{"compound": "Y7Al8ThO24", "space_group": "Pm, no. 6", "method": "DFT-r2SCAN", "largest atomic moment [μB]": 0.20, "magnetisation [T]": 0.00, "lead of parallel spins over the best other order [meV per magnetic atom]": -5}